Simulation summary

* monoclinic zirconium oxide [P2_1/c], scandium replacing zirconium paired with chlorine replacing oxygen (Sc_{Zr}–Cl_{O}), ground-state structure at each charge state q: r²SCAN (remark: not checked against measurements) relaxation volume (charge -1, Fermi level at the valence band top) 6.4 Å³, relaxation volume (charge -1, Fermi level at the conduction band bottom) 6.2 Å³
* BiSbTe3 [P2/m], chlorine replacing tellurium (Cl_{Te}), ordered alloy, 1e site, 2 Sb + 4 Bi neighbours at a mean 3.23 Å: r2SCAN+rVV10 with HSE06 band edges + a hydrogenic model with r2SCAN's band mass (remark: an unsure finite-size correction; spin-orbit coupling matters here, and is left out; this method missed its lab check) transition level above valence band (+1/0) 0.60 eV, transition level below conduction band (+1/0) 0.00 eV
* a shorted capacitor of tetragonal (P4mm) PbZr0.5Ti0.5O3 (001) between Ru(0001) electrodes, 11 cation planes thick, ending in (Zr,Ti)O2, ordered alloy, hcp Ru strained to fit the film, abrupt single-domain model: PBEsol with a finer k-mesh on r2SCAN+rVV10 geometries (remark: the same calculation in r2SCAN+rVV10 missed its lab check; includes any change in the interface's bonding) change in the electron barrier on polarization switching (pointing away from the electrode minus toward it) 0.25 eV
* iridium monosilicide [Pnma], aluminum replacing silicon (Al_{Si}), chemical-potential range limited by precipitation of the pure elements or by vacancies forming spontaneously, without other compounds as competing phases: RPBE on r2SCAN geometries (remark: not checked against measurements) solution energy (Ir-rich, Al from bulk Al) -1.13 eV, solution energy (Si-rich, Al from bulk Al) 0.20 eV
* non-crystalline GeO2, reaction Ge-O + HBr → Ge-Br + H-O of one molecule with one Ge-O bond, representative scissile bond of 1.74 Å, attacked Ge center 4-fold coordinated by O, departing O 2-fold by Ge with a bond angle of 127°: r2SCAN on r2SCAN+rVV10 geometries (remark: the same calculation in r2SCAN+rVV10 missed its lab check on reaction energies; a learned potential made the glass; the attacked bond doesn't fully break) reaction energy (from the free gas and the empty glass, negative if favourable) 0.60 eV
* elemental silicon, nitrogen in an interstitial position paired with a substitutional bismuth atom (N_{i}–Bi_{Si}), charge +1, spin 1/2, about Cs symmetry, nucleus: Si with 1 N at 1.73 Å and 3 Si at 2.30 to 2.56 Å, with the most spin: HSE06 (remark: sensitive to the k-mesh; the isotropic part lacks core polarization) principal ²⁹Si hyperfine value (smallest in size) -73.2 MHz, principal ²⁹Si hyperfine value (middle in size) -74.4 MHz, principal ²⁹Si hyperfine value (largest in size) -198 MHz
* CaF2 [Fm-3m], Zr on Ca's site: DD-RSH-CAM (remark: less sure for a partly filled d or f shell; the host's gap may be too wide) transition level above valence band (0/-2) 12.10 eV, transition level below conduction band (0/-2) 1.24 eV
* aluminium nitride, calcium replacing aluminum paired with beryllium replacing aluminum (Ca_{Al}–Be_{Al}), charge -1, spin 1/2, about C1 symmetry, nucleus: Ca with 5 N at 2.18 to 2.92 Å, part of the defect, 2.21 Å from the atom with the most spin: DD-PBE0 on HSE06 geometries quadrupole coupling eQVzz/h of ⁴³Ca -2.40 MHz, net spin on the atom (in its Voronoi cell) 0.051 electrons